| Formula | Symmetry | Case | Method | CO adsorption energy from relaxation with a machine-learned potential [eV] |
|---|---|---|---|---|
| Pd2SBr2 | I41/amd | (103) surface | learned potential, on a structure that it relaxed and DFT didn't | -1.17 |